Simulation summary

| Crystal | Symmetry | Theory | Magnetic moment per atom [Bohr magnetons per atom] |
|---|---|---|---|
| tetragonal KPdH4 | #123 | r2SCAN | 0.00 |